Relaxed structures from a DFT study of interstitial F at the coincidence interface of NiAl(110) with N-terminated wurtzite AlN(000-1)

They can include metastable forms and reference structures, such as a clean host or a free molecule. Learned potentials proposed many of the starting structures, and made any amorphous part.

A slab (Al98FN44Ni54, net moment 5.8 μB), relaxed in r2SCAN with the first 38 atoms held:
197
Lattice="0 8.0993 0 -11.4542 0 0 0 0 35.66" pbc="T T F"
N -9.78 0.406 13.835
N -4.585 1.871 13.835
N -7.696 2.583 13.781
N -10.831 3.317 13.76
N -2.509 4.079 13.802
N -5.62 4.825 13.829
N -8.712 5.543 13.826
N -0.382 6.274 13.809
N -3.549 7.023 13.772
N -6.683 7.758 13.758
N -1.451 1.138 13.863
Al -2.155 5.847 14.304
Al -3.206 0.655 14.429
Al -6.334 1.389 14.372
Al -9.443 2.183 14.405
Al -10.458 5.036 14.375
Al -5.301 6.611 14.374
Al -1.115 2.923 14.454
Al -4.247 3.633 14.496
Al -7.349 4.309 14.469
Al -8.4 7.311 14.474
Al -0.059 8.02 14.504
Ni -9.267 3.592 16.743
Ni -6.362 7.704 16.664
Ni -3.523 7.71 16.779
Al -7.821 1.606 16.923
Al -4.938 1.633 16.898
Al -2.098 1.623 16.938
Ni -6.432 3.643 16.889
Ni -0.684 3.629 16.87
Ni -3.584 3.658 16.941
Ni -9.199 7.661 16.92
Al -10.706 1.596 16.952
Al -10.674 5.668 17.004
Al -7.819 5.661 16.959
Al -4.978 5.652 16.973
Al -2.094 5.662 17.019
Ni -0.631 7.693 16.954
F -4.216 3.673 5.015
N -6.327 1.448 6.52
N -1.119 2.918 6.548
N -4.238 3.664 6.5
N -5.282 6.611 6.529
N -0.082 8.072 6.537
N -3.198 0.721 6.624
N -9.454 2.196 6.626
N -7.373 4.389 6.617
N -10.496 5.138 6.557
N -2.165 5.866 6.635
N -8.405 7.344 6.627
Al -1.398 1.172 6.921
Al -7.654 2.578 6.948
Al -10.874 3.408 6.931
Al -0.367 6.331 6.934
Al -6.601 7.804 6.905
Al -9.84 0.409 6.96
Al -4.643 1.866 6.951
Al -2.435 4.061 6.973
Al -5.622 4.914 6.957
Al -8.794 5.558 6.967
Al -3.594 7.036 6.965
N -9.775 0.398 8.898
N -1.465 1.13 8.894
N -4.553 1.887 8.881
N -7.715 2.622 8.895
N -10.815 3.332 8.909
N -2.521 4.095 8.897
N -5.611 4.786 8.882
N -8.722 5.557 8.902
N -0.421 6.282 8.911
N -3.521 7.035 8.915
N -6.673 7.758 8.9
Al -3.19 0.698 9.438
Al -6.32 1.424 9.367
Al -9.45 2.158 9.431
Al -1.122 2.892 9.385
Al -7.359 4.368 9.434
Al -10.484 5.101 9.395
Al -2.155 5.846 9.442
Al -5.29 6.572 9.373
Al -8.402 7.318 9.433
Al -0.086 8.052 9.401
Al -4.244 3.63 9.462
N -6.318 1.447 11.319
N -9.447 2.17 11.347
N -1.133 2.915 11.329
N -10.478 5.125 11.341
N -5.29 6.589 11.321
N -0.082 8.08 11.349
N -3.204 0.72 11.363
N -4.252 3.653 11.364
N -7.362 4.388 11.352
N -2.158 5.86 11.369
N -8.423 7.333 11.35
Al -10.835 3.358 11.846
Al -6.67 7.783 11.833
Al -9.792 0.419 11.904
Al -1.453 1.164 11.91
Al -4.587 1.895 11.898
Al -7.7 2.621 11.861
Al -2.501 4.092 11.886
Al -5.623 4.842 11.902
Al -8.734 5.574 11.895
Al -0.396 6.315 11.872
Al -3.55 7.052 11.851
Ni -9.24 1.586 18.946
Ni -6.389 1.63 18.948
Al -10.67 3.628 18.893
Al -7.84 3.628 18.891
Al -4.98 3.64 18.932
Al -2.098 3.641 18.926
Al -10.669 7.684 18.941
Al -7.789 7.687 18.893
Al -4.976 7.698 18.853
Al -2.122 7.695 18.911
Ni -3.549 1.633 18.978
Ni -0.672 1.609 18.973
Ni -6.403 5.649 19.004
Ni -9.223 5.662 18.997
Ni -3.56 5.671 18.975
Ni -0.651 5.666 18.977
Ni -9.248 3.633 20.929
Ni -0.658 3.637 20.934
Ni -6.388 7.688 20.927
Ni -3.546 7.69 20.931
Al -10.68 1.612 20.96
Al -7.822 1.609 20.961
Al -4.969 1.613 20.965
Al -2.101 1.614 20.971
Ni -6.405 3.638 20.971
Ni -3.535 3.642 20.97
Al -10.68 5.66 20.985
Al -7.826 5.663 21
Al -4.965 5.666 20.987
Al -2.097 5.665 20.98
Ni -9.239 7.687 20.975
Ni -0.668 7.69 20.959
Ni -9.254 1.596 22.976
Ni -6.393 1.619 22.971
Ni -3.541 1.618 22.976
Ni -0.655 1.602 22.976
Al -10.679 3.636 22.981
Al -7.843 3.633 22.989
Al -4.972 3.637 22.993
Al -2.075 3.64 22.985
Ni -6.396 5.645 23.006
Ni -9.265 5.672 23.029
Ni -3.532 5.652 22.997
Ni -0.65 5.67 23.011
Al -10.682 7.685 22.992
Al -7.809 7.686 23
Al -4.972 7.686 22.987
Al -2.109 7.684 22.986
Al -10.679 1.642 25.008
Al -7.815 1.607 24.989
Al -4.985 1.622 25.012
Al -2.111 1.611 24.951
Ni -9.237 3.635 25.023
Ni -6.437 3.647 25.034
Ni -3.532 3.646 24.987
Ni -0.629 3.636 25.029
Al -7.821 5.673 25.018
Al -4.976 5.672 25.018
Al -2.094 5.677 24.999
Ni -9.261 7.686 25.034
Ni -3.569 7.693 25.028
Ni -0.629 7.687 25.016
Al -10.677 5.626 25.077
Ni -6.394 7.695 25.058
Ni -9.27 1.586 26.932
Ni -0.711 1.636 26.917
Ni -3.509 1.614 26.969
Ni -6.428 1.668 27.03
Al -4.937 3.662 26.974
Al -2.095 3.667 26.963
Ni -9.183 5.714 27.023
Ni -6.44 5.67 27.038
Ni -3.54 5.714 27.007
Ni -0.679 5.694 27.029
Al -2.088 7.706 26.977
Ni -10.608 3.663 27.11
Al -10.638 7.696 27.112
Al -7.828 7.742 27.11
Al -5.035 7.718 27.13
Al -7.941 3.566 27.151
Al -10.779 1.823 28.825
Ni -6.197 3.732 28.888
Ni -3.488 3.685 28.913
Ni -0.831 3.694 28.883
Ni -3.461 7.733 28.909
Ni -0.74 7.74 28.895
Al -4.913 1.663 29.024
Al -10.663 5.523 28.967
Al -7.891 5.432 29.06
Al -4.911 5.719 29.1
Al -2.112 1.65 29.153
Al -2.1 5.723 29.172

A slab (Al98FN44Ni54, net moment 5.8 μB), relaxed in r2SCAN with the first 38 atoms held:
197
Lattice="0 8.0993 0 -11.4542 0 0 0 0 35.66" pbc="T T F"
N -9.78 0.406 13.835
N -4.585 1.871 13.835
N -7.696 2.583 13.781
N -10.831 3.317 13.76
N -2.509 4.079 13.802
N -5.62 4.825 13.829
N -8.712 5.543 13.826
N -0.382 6.274 13.809
N -3.549 7.023 13.772
N -6.683 7.758 13.758
N -1.451 1.138 13.863
Al -2.155 5.847 14.304
Al -3.206 0.655 14.429
Al -6.334 1.389 14.372
Al -9.443 2.183 14.405
Al -10.458 5.036 14.375
Al -5.301 6.611 14.374
Al -1.115 2.923 14.454
Al -4.247 3.633 14.496
Al -7.349 4.309 14.469
Al -8.4 7.311 14.474
Al -0.059 8.02 14.504
Ni -9.267 3.592 16.743
Ni -6.362 7.704 16.664
Ni -3.523 7.71 16.779
Al -7.821 1.606 16.923
Al -4.938 1.633 16.898
Al -2.098 1.623 16.938
Ni -6.432 3.643 16.889
Ni -0.684 3.629 16.87
Ni -3.584 3.658 16.941
Ni -9.199 7.661 16.92
Al -10.706 1.596 16.952
Al -10.674 5.668 17.004
Al -7.819 5.661 16.959
Al -4.978 5.652 16.973
Al -2.094 5.662 17.019
Ni -0.631 7.693 16.954
F -0.111 8.068 5.018
N -3.203 0.721 6.547
N -9.448 2.192 6.523
N -4.241 3.659 6.541
N -10.49 5.133 6.519
N -0.084 8.072 6.503
N -6.325 1.451 6.629
N -1.113 2.93 6.63
N -7.362 4.403 6.624
N -2.159 5.883 6.633
N -5.282 6.601 6.556
N -8.404 7.347 6.62
Al -4.527 1.913 6.923
Al -10.762 3.389 6.902
Al -5.563 4.852 6.923
Al -8.804 5.562 6.949
Al -3.581 7.096 6.93
Al -9.762 0.491 6.954
Al -1.516 1.151 6.973
Al -7.758 2.617 6.958
Al -2.547 4.096 6.969
Al -0.362 6.25 6.965
Al -6.614 7.743 6.964
N -9.804 0.376 8.88
N -1.428 1.133 8.893
N -4.583 1.864 8.898
N -7.688 2.612 8.903
N -10.839 3.343 8.9
N -2.479 4.082 8.909
N -5.63 4.81 8.893
N -8.722 5.555 8.895
N -0.42 6.316 8.897
N -3.519 7.014 8.913
N -6.678 7.778 8.905
Al -3.194 0.688 9.393
Al -6.316 1.433 9.431
Al -9.456 2.156 9.373
Al -1.109 2.893 9.436
Al -4.25 3.63 9.393
Al -7.356 4.371 9.434
Al -10.488 5.105 9.38
Al -2.153 5.844 9.441
Al -5.283 6.571 9.379
Al -8.418 7.314 9.431
Al -0.078 8.055 9.47
N -3.196 0.719 11.344
N -6.322 1.444 11.349
N -9.449 2.169 11.319
N -4.25 3.655 11.336
N -10.481 5.127 11.333
N -5.293 6.596 11.325
N -8.424 7.335 11.346
N -1.13 2.91 11.353
N -7.367 4.388 11.355
N -2.152 5.86 11.368
N -0.082 8.078 11.377
Al -10.828 3.357 11.844
Al -3.548 7.056 11.843
Al -6.672 7.779 11.846
Al -9.786 0.426 11.908
Al -1.46 1.162 11.924
Al -4.578 1.9 11.885
Al -7.708 2.624 11.859
Al -2.509 4.093 11.881
Al -5.62 4.839 11.889
Al -8.736 5.574 11.892
Al -0.396 6.308 11.885
Ni -9.24 1.586 18.946
Ni -6.389 1.629 18.948
Al -10.67 3.628 18.893
Al -7.84 3.628 18.891
Al -4.98 3.64 18.932
Al -2.098 3.641 18.926
Al -10.669 7.684 18.941
Al -7.79 7.687 18.893
Al -4.976 7.698 18.853
Al -2.121 7.695 18.911
Ni -3.549 1.632 18.978
Ni -0.672 1.609 18.973
Ni -6.403 5.649 19.004
Ni -9.223 5.662 18.997
Ni -3.56 5.671 18.975
Ni -0.651 5.666 18.977
Ni -9.248 3.633 20.929
Ni -0.658 3.637 20.934
Ni -6.388 7.688 20.927
Ni -3.546 7.69 20.931
Al -10.68 1.612 20.96
Al -7.822 1.609 20.961
Al -4.969 1.613 20.965
Al -2.101 1.614 20.971
Ni -6.405 3.638 20.971
Ni -3.535 3.642 20.97
Al -10.68 5.66 20.985
Al -7.826 5.663 21
Al -4.965 5.666 20.987
Al -2.097 5.665 20.98
Ni -9.239 7.687 20.976
Ni -0.668 7.69 20.96
Ni -9.254 1.596 22.976
Ni -6.393 1.619 22.971
Ni -3.541 1.618 22.976
Ni -0.655 1.602 22.976
Al -10.679 3.636 22.981
Al -7.843 3.633 22.989
Al -4.972 3.637 22.993
Al -2.075 3.64 22.985
Ni -6.396 5.645 23.006
Ni -9.265 5.672 23.029
Ni -3.532 5.652 22.997
Ni -0.65 5.67 23.011
Al -10.682 7.685 22.992
Al -7.809 7.686 23
Al -4.972 7.686 22.987
Al -2.109 7.684 22.986
Al -10.679 1.642 25.008
Al -7.815 1.607 24.989
Al -4.985 1.622 25.012
Al -2.111 1.611 24.951
Ni -9.237 3.634 25.023
Ni -6.437 3.647 25.034
Ni -3.533 3.646 24.987
Ni -0.629 3.636 25.029
Al -7.821 5.673 25.018
Al -4.976 5.671 25.018
Al -2.094 5.676 24.999
Ni -9.261 7.686 25.035
Ni -3.569 7.693 25.028
Ni -0.629 7.687 25.016
Al -10.677 5.626 25.076
Ni -6.394 7.695 25.058
Ni -9.27 1.586 26.932
Ni -0.711 1.635 26.917
Ni -3.509 1.613 26.969
Ni -6.427 1.668 27.029
Al -4.937 3.661 26.974
Al -2.095 3.667 26.963
Ni -9.183 5.714 27.022
Ni -6.44 5.67 27.038
Ni -3.54 5.714 27.007
Ni -0.679 5.694 27.029
Al -2.088 7.706 26.977
Ni -10.608 3.663 27.11
Al -10.638 7.696 27.112
Al -7.828 7.742 27.111
Al -5.035 7.718 27.13
Al -7.941 3.566 27.151
Al -10.779 1.823 28.825
Ni -6.197 3.732 28.888
Ni -3.488 3.685 28.912
Ni -0.831 3.694 28.883
Ni -3.461 7.733 28.909
Ni -0.74 7.74 28.895
Al -4.913 1.663 29.024
Al -10.663 5.522 28.967
Al -7.891 5.432 29.06
Al -4.91 5.719 29.1
Al -2.112 1.65 29.153
Al -2.1 5.723 29.172

A slab (Al98FN44Ni54, net moment 7.8 μB), relaxed in r2SCAN with the first 38 atoms held:
197
Lattice="0 8.0993 0 -11.4542 0 0 0 0 35.66" pbc="T T F"
N -9.78 0.406 13.835
N -4.585 1.871 13.835
N -7.696 2.583 13.781
N -10.831 3.317 13.76
N -2.509 4.079 13.802
N -5.62 4.825 13.829
N -8.712 5.543 13.826
N -0.382 6.274 13.809
N -3.549 7.023 13.772
N -6.683 7.758 13.758
N -1.451 1.138 13.863
Al -2.155 5.847 14.304
Al -3.206 0.655 14.429
Al -6.334 1.389 14.372
Al -9.443 2.183 14.405
Al -10.458 5.036 14.375
Al -5.301 6.611 14.374
Al -1.115 2.923 14.454
Al -4.247 3.633 14.496
Al -7.349 4.309 14.469
Al -8.4 7.311 14.474
Al -0.059 8.02 14.504
Ni -9.267 3.592 16.743
Ni -6.362 7.704 16.664
Ni -3.523 7.71 16.779
Al -7.821 1.606 16.923
Al -4.938 1.633 16.898
Al -2.098 1.623 16.938
Ni -6.432 3.643 16.889
Ni -0.684 3.629 16.87
Ni -3.584 3.658 16.941
Ni -9.199 7.661 16.92
Al -10.706 1.596 16.952
Al -10.674 5.668 17.004
Al -7.819 5.661 16.959
Al -4.978 5.652 16.973
Al -2.094 5.662 17.019
Ni -0.631 7.693 16.954
F -0.414 6.233 4.23
Al -0.416 6.3 5.893
N -9.479 2.178 6.543
N -4.223 3.674 6.534
N -10.516 5.137 6.508
N -2.134 5.879 6.525
N -0.082 8.03 6.515
N -3.204 0.711 6.616
N -6.329 1.453 6.624
N -1.12 2.904 6.635
N -7.378 4.396 6.617
N -5.279 6.602 6.559
N -8.407 7.35 6.587
Al -9.78 0.434 6.949
Al -4.556 1.955 6.946
Al -7.776 2.607 6.95
Al -5.566 4.845 6.911
Al -6.647 7.737 6.941
Al -1.441 1.112 6.987
Al -10.793 3.351 6.964
Al -2.523 4.113 6.974
Al -8.771 5.611 6.962
Al -3.565 7.027 6.957
N -9.794 0.392 8.897
N -1.448 1.141 8.9
N -4.573 1.856 8.894
N -7.685 2.61 8.894
N -10.838 3.355 8.905
N -2.484 4.084 8.908
N -5.633 4.812 8.887
N -8.742 5.539 8.889
N -3.516 7.026 8.905
N -6.668 7.774 8.903
N -0.404 6.293 9.031
Al -3.196 0.687 9.436
Al -6.317 1.424 9.427
Al -9.45 2.154 9.382
Al -1.119 2.905 9.44
Al -4.248 3.634 9.387
Al -7.358 4.368 9.43
Al -10.49 5.108 9.423
Al -2.145 5.841 9.424
Al -5.285 6.574 9.377
Al -8.419 7.315 9.404
Al -0.069 8.051 9.431
N -6.321 1.445 11.346
N -9.446 2.174 11.322
N -4.253 3.652 11.332
N -5.29 6.595 11.323
N -8.421 7.33 11.335
N -3.199 0.72 11.36
N -1.13 2.912 11.353
N -7.365 4.388 11.35
N -10.473 5.12 11.361
N -2.164 5.86 11.37
N -0.083 8.089 11.37
Al -6.673 7.777 11.84
Al -9.786 0.423 11.896
Al -1.455 1.163 11.926
Al -4.581 1.902 11.893
Al -7.707 2.625 11.861
Al -10.828 3.353 11.854
Al -2.512 4.094 11.88
Al -5.619 4.838 11.887
Al -8.73 5.575 11.897
Al -0.4 6.315 11.864
Al -3.549 7.052 11.851
Ni -9.24 1.586 18.946
Ni -6.389 1.63 18.949
Al -10.67 3.628 18.893
Al -7.84 3.628 18.891
Al -4.98 3.64 18.932
Al -2.098 3.641 18.926
Al -10.669 7.684 18.941
Al -7.79 7.687 18.893
Al -4.976 7.698 18.853
Al -2.122 7.695 18.911
Ni -3.549 1.632 18.978
Ni -0.672 1.609 18.973
Ni -6.403 5.649 19.004
Ni -9.223 5.662 18.997
Ni -3.56 5.671 18.975
Ni -0.651 5.666 18.977
Ni -9.248 3.633 20.929
Ni -0.658 3.637 20.934
Ni -6.388 7.688 20.926
Ni -3.546 7.69 20.931
Al -10.68 1.612 20.96
Al -7.822 1.609 20.961
Al -4.969 1.613 20.965
Al -2.101 1.614 20.971
Ni -6.405 3.638 20.971
Ni -3.535 3.642 20.97
Al -10.68 5.66 20.985
Al -7.826 5.663 21
Al -4.965 5.666 20.987
Al -2.097 5.665 20.98
Ni -9.239 7.687 20.975
Ni -0.668 7.69 20.959
Ni -9.254 1.596 22.976
Ni -6.393 1.619 22.971
Ni -3.541 1.618 22.976
Ni -0.655 1.602 22.976
Al -10.679 3.636 22.981
Al -7.843 3.633 22.989
Al -4.972 3.637 22.993
Al -2.075 3.64 22.985
Ni -6.396 5.645 23.006
Ni -9.265 5.672 23.029
Ni -3.532 5.652 22.997
Ni -0.65 5.671 23.011
Al -10.682 7.685 22.992
Al -7.809 7.686 23
Al -4.972 7.686 22.987
Al -2.109 7.684 22.986
Al -10.679 1.642 25.008
Al -7.815 1.607 24.989
Al -4.985 1.623 25.012
Al -2.111 1.611 24.951
Ni -9.237 3.635 25.023
Ni -6.437 3.647 25.034
Ni -3.533 3.646 24.987
Ni -0.629 3.636 25.029
Al -7.821 5.673 25.018
Al -4.976 5.672 25.018
Al -2.094 5.677 24.999
Ni -9.261 7.686 25.034
Ni -3.569 7.693 25.028
Ni -0.629 7.687 25.016
Al -10.677 5.626 25.076
Ni -6.394 7.695 25.058
Ni -9.27 1.586 26.932
Ni -0.711 1.636 26.917
Ni -3.509 1.614 26.969
Ni -6.427 1.668 27.029
Al -4.937 3.662 26.974
Al -2.095 3.667 26.963
Ni -9.183 5.715 27.022
Ni -6.44 5.67 27.038
Ni -3.54 5.714 27.007
Ni -0.679 5.694 27.029
Al -2.088 7.706 26.977
Ni -10.608 3.663 27.11
Al -10.638 7.697 27.112
Al -7.828 7.742 27.111
Al -5.035 7.718 27.13
Al -7.941 3.566 27.151
Al -10.779 1.824 28.825
Ni -6.197 3.733 28.888
Ni -3.487 3.685 28.912
Ni -0.831 3.695 28.883
Ni -3.461 7.733 28.909
Ni -0.74 7.74 28.895
Al -4.913 1.663 29.024
Al -10.663 5.523 28.967
Al -7.891 5.432 29.06
Al -4.91 5.719 29.1
Al -2.112 1.65 29.153
Al -2.1 5.724 29.172

A slab (Al98N44Ni54, net moment 6.8 μB), relaxed in r2SCAN with the first 38 atoms held:
196
Lattice="0 8.0993 0 -11.4542 0 0 0 0 35.66" pbc="T T F"
N -9.78 0.406 13.835
N -4.585 1.871 13.835
N -7.696 2.583 13.781
N -10.831 3.317 13.76
N -2.509 4.079 13.802
N -5.62 4.825 13.829
N -8.712 5.543 13.826
N -0.382 6.274 13.809
N -3.549 7.023 13.772
N -6.683 7.758 13.758
N -1.451 1.138 13.863
Al -2.155 5.847 14.304
Al -3.206 0.655 14.429
Al -6.334 1.389 14.372
Al -9.443 2.183 14.405
Al -10.458 5.036 14.375
Al -5.301 6.611 14.374
Al -1.115 2.923 14.454
Al -4.247 3.633 14.496
Al -7.349 4.309 14.469
Al -8.4 7.311 14.474
Al -0.059 8.02 14.504
Ni -9.267 3.592 16.743
Ni -6.362 7.704 16.664
Ni -3.523 7.71 16.779
Al -7.821 1.606 16.923
Al -4.938 1.633 16.898
Al -2.098 1.623 16.938
Ni -6.432 3.643 16.889
Ni -0.684 3.629 16.87
Ni -3.584 3.658 16.941
Ni -9.199 7.661 16.92
Al -10.706 1.596 16.952
Al -10.674 5.668 17.004
Al -7.819 5.661 16.959
Al -4.978 5.652 16.973
Al -2.094 5.662 17.019
Ni -0.631 7.693 16.954
N -9.452 2.195 6.548
N -4.239 3.662 6.503
N -10.493 5.132 6.546
N -5.28 6.606 6.521
N -0.079 8.069 6.536
N -3.199 0.721 6.627
N -6.33 1.447 6.627
N -1.119 2.923 6.629
N -7.361 4.401 6.622
N -2.157 5.876 6.641
N -8.409 7.352 6.621
Al -9.83 0.466 6.92
Al -10.777 3.388 6.928
Al -5.555 4.857 6.894
Al -0.357 6.325 6.934
Al -1.407 1.115 6.96
Al -4.568 1.962 6.954
Al -7.754 2.616 6.968
Al -2.554 4.088 6.959
Al -8.796 5.565 6.961
Al -3.597 7.037 6.966
Al -6.61 7.735 6.953
N -9.777 0.384 8.891
N -1.465 1.148 8.898
N -4.575 1.855 8.897
N -7.684 2.614 8.906
N -10.838 3.336 8.906
N -2.485 4.087 8.905
N -5.628 4.811 8.884
N -8.724 5.553 8.9
N -0.42 6.29 8.91
N -3.516 7.03 8.916
N -6.676 7.776 8.9
Al -3.196 0.692 9.443
Al -6.319 1.425 9.431
Al -9.449 2.15 9.385
Al -1.119 2.901 9.437
Al -4.25 3.635 9.389
Al -7.351 4.373 9.434
Al -10.49 5.103 9.391
Al -2.146 5.842 9.442
Al -5.288 6.57 9.375
Al -8.416 7.316 9.432
Al -0.075 8.053 9.401
N -6.32 1.444 11.348
N -9.447 2.172 11.325
N -4.251 3.653 11.334
N -10.479 5.125 11.34
N -5.291 6.595 11.321
N -8.421 7.332 11.349
N -0.084 8.081 11.348
N -3.2 0.719 11.365
N -1.131 2.912 11.353
N -7.365 4.388 11.355
N -2.157 5.861 11.37
Al -10.829 3.357 11.847
Al -6.671 7.778 11.847
Al -9.791 0.424 11.896
Al -1.452 1.16 11.92
Al -4.581 1.903 11.895
Al -7.708 2.624 11.861
Al -2.51 4.093 11.882
Al -5.62 4.839 11.888
Al -8.735 5.573 11.894
Al -0.396 6.315 11.873
Al -3.549 7.052 11.851
Ni -9.24 1.586 18.946
Ni -6.389 1.629 18.948
Al -10.67 3.628 18.893
Al -7.84 3.628 18.891
Al -4.98 3.64 18.932
Al -2.098 3.641 18.926
Al -10.669 7.684 18.941
Al -7.79 7.687 18.893
Al -4.976 7.698 18.853
Al -2.121 7.695 18.911
Ni -3.549 1.632 18.978
Ni -0.672 1.609 18.973
Ni -6.403 5.649 19.004
Ni -9.223 5.662 18.997
Ni -3.56 5.671 18.975
Ni -0.651 5.666 18.977
Ni -9.248 3.633 20.929
Ni -0.658 3.637 20.934
Ni -6.388 7.688 20.927
Ni -3.546 7.69 20.931
Al -10.68 1.612 20.96
Al -7.822 1.609 20.961
Al -4.969 1.613 20.965
Al -2.101 1.614 20.971
Ni -6.405 3.638 20.971
Ni -3.535 3.642 20.97
Al -10.68 5.66 20.985
Al -7.826 5.663 21
Al -4.965 5.666 20.987
Al -2.097 5.665 20.98
Ni -9.239 7.687 20.976
Ni -0.668 7.69 20.959
Ni -9.254 1.596 22.976
Ni -6.393 1.619 22.971
Ni -3.541 1.618 22.976
Ni -0.655 1.602 22.976
Al -10.679 3.636 22.981
Al -7.843 3.633 22.989
Al -4.972 3.637 22.993
Al -2.075 3.64 22.985
Ni -6.396 5.645 23.006
Ni -9.265 5.672 23.029
Ni -3.532 5.652 22.997
Ni -0.65 5.67 23.011
Al -10.682 7.685 22.992
Al -7.809 7.686 23
Al -4.972 7.686 22.987
Al -2.109 7.684 22.986
Al -10.679 1.642 25.008
Al -7.815 1.607 24.99
Al -4.985 1.622 25.012
Al -2.111 1.611 24.951
Ni -9.237 3.634 25.023
Ni -6.437 3.647 25.034
Ni -3.533 3.646 24.987
Ni -0.629 3.636 25.029
Al -7.821 5.673 25.018
Al -4.976 5.672 25.018
Al -2.094 5.677 24.999
Ni -9.261 7.686 25.035
Ni -3.569 7.693 25.028
Ni -0.629 7.687 25.016
Al -10.677 5.626 25.076
Ni -6.394 7.695 25.058
Ni -9.27 1.586 26.932
Ni -0.711 1.636 26.917
Ni -3.509 1.614 26.969
Ni -6.427 1.668 27.029
Al -4.937 3.662 26.974
Al -2.095 3.667 26.963
Ni -9.183 5.715 27.022
Ni -6.439 5.67 27.038
Ni -3.54 5.714 27.007
Ni -0.679 5.694 27.029
Al -2.088 7.706 26.977
Ni -10.608 3.663 27.11
Al -10.638 7.696 27.112
Al -7.828 7.742 27.111
Al -5.035 7.718 27.13
Al -7.941 3.566 27.151
Al -10.779 1.824 28.825
Ni -6.197 3.733 28.889
Ni -3.488 3.685 28.912
Ni -0.831 3.694 28.883
Ni -3.461 7.733 28.909
Ni -0.74 7.74 28.895
Al -4.913 1.663 29.024
Al -10.663 5.523 28.967
Al -7.891 5.432 29.06
Al -4.911 5.719 29.1
Al -2.112 1.65 29.153
Al -2.1 5.723 29.172
